We ran derived from the RPA on formation and cohesion (on r2SCAN's orbitals) on C15 Zn$_2$Zr and found that its compound E$_f$ per Zn atom (RPA) is -0.42 eV.